Computed values

Formula & Symmetry & Theory & Result \\
\hline
C4H8N10O8 & P-1 & DD-PBE0 & calculated Eg (direct) 5.319 eV \\
Rb2Ge3Te5 & C2/m & HISS & calculated Eg (direct) 0.524 eV; direction-averaged hole mass mh (harmonic mean) 0.519 m_e \\